Crystal; System; Theory; Remark; Reaction energy (electronic) [eV]; Gibbs reaction energy at 200 °C, all gases at 1 bar each [eV]; Gibbs reaction energy at 300 °C, all gases at 1 bar each [eV]; Gibbs reaction energy at 400 °C, all gases at 1 bar each [eV]
reaction Ir(CH2CHCH2)3(g) + 21/2 chd(g) → Ir(s) + 21/2 C6H6(g) + 9 CH4(g); chd: 1,3-cyclohexadiene; optB88-vdW//rev-vdW-DF2; this method missed its lab check, putting depositions too far uphill; -13.05; -18.31; -19.29; -20.27
reaction NiCp2(g) + 3 SiH2I2(g) → NiSi2(s) + CpH(g) + 5/2 C2H4(g) + SiI2(g) + 2 I2(g); -; rev-vdW-DF2; this method missed its lab check, putting depositions too far uphill; 1.49; 0.10; -0.25; -0.58
the reaction 5 HfN(s) + Hf(N(CH3)2)3Cp(g) → 2 Hf3N4(s) + 21/4 C(s) + 23/4 CH4(g); -; r²SCAN+rVV10//rev-vdW-DF2; this method missed its lab check, putting depositions too far uphill; -7.93; -10.89; -11.41; -11.92
reaction 1/2 Co2(CO)8(g) + 4 H2O2(g) → Co(s) + 4 CO2(g) + 4 H2O(g); -; RPBE//rev-vdW-DF2; this method missed its lab check, putting depositions too far uphill; -14.11; -16.16; -16.58; -16.98
reaction Cu(hfac)(cod)(g) + Al(CH3)3(g) + 10 H2(g) → CuAl(s) + cod(g) + CH3CCH(g) + C2H4(g) + 3 CH4(g) + 2 H2O(g) + 6 HF(g); cod: 1,5-cyclooctadiene, hfac: hexafluoroacetylacetonate; RPBE//rev-vdW-DF2; this method missed its lab check, putting depositions too far uphill; -6.73; -7.64; -8.10; -8.53
reaction Rh(Me-amd)(CO)2(g) → Rh(s) + CH3NC(CH3)NCH2(g) + 2 CO(g) + 1/2 H2(g); Me-amd: N,N'-dimethylacetamidinate; optB88-vdW//rev-vdW-DF2; this method missed its lab check, putting depositions too far uphill; 2.44; 0.52; 0.17; -0.17
the reaction Zr(CH3)2Cp2(g) + 2 SiH4(g) → ZrSi2(s) + CpH(g) + 7/2 C2H4(g) + 2 H2(g); -; optB88-vdW//rev-vdW-DF2; this method missed its lab check, putting depositions too far uphill; 1.24; -0.98; -1.46; -1.94
reaction 2 WOCl4(g) → W(s) + WO2Cl2(g) + 3 Cl2(g); -; r²SCAN+rVV10//rev-vdW-DF2; this method missed its lab check, putting depositions too far uphill; 7.63; 6.26; 5.99; 5.73
reaction MoI4(gas) + 6 Si2Cl6(gas) ⟶ MoSi2(solid) + 6 SiCl4(gas) + 4 SiCl3I(gas); -; rev-vdW-DF2; this method missed its lab check, putting depositions too far uphill; -3.32; -4.97; -5.27; -5.55
reaction Ru(dmbd)(CO)3(g) + Al(C2H5)3(g) → RuAl(s) + dmbd(g) + 3 C2H4(g) + 3 CO(g) + 3/2 H2(g); dmbd: 2,3-dimethylbutadiene; RPBE//rev-vdW-DF2; this method missed its lab check, putting depositions too far uphill; 3.53; -1.31; -2.19; -3.06
reaction Ni(tmeda)Cl2(g) → Ni(s) + 5/2 C(s) + N2(g) + 7/2 CH4(g) + 2 HCl(g); tmeda: tetramethylethylenediamine; r²SCAN+rVV10//rev-vdW-DF2; this method missed its lab check, putting depositions too far uphill; -0.18; -4.68; -5.48; -6.28
reaction 2 MoOCl4(g) + 4 H2(g) + 4/3 NH3(g) → Mo2N(s) + 1/6 N2(g) + 8 HCl(g) + 2 H2O(g); -; optB88-vdW//rev-vdW-DF2; this method missed its lab check, putting depositions too far uphill; 2.21; 0.15; -0.27; -0.69